silicon (Si) (Fd-3m, cubic), ordered substitutional alloy with C occupying 1/8 of the Si sites, neutral Si7C cell of symmetry P-43m, in shear on (111) along [11-2], other stresses relaxed / r2SCAN / shortest interatomic distance d(Si–Si) at the highest stress for pairs that were neighbours before straining 2.3 Å / largest separation of initially neighboring silicon atoms at the highest stress reached 2.45 Å / shortest Si–C bond length at peak stress among bonds present in the unstrained crystal 1.96 Å / longest Si-C distance at maximum stress among pairs that are neighbours in the undeformed lattice 2.01 Å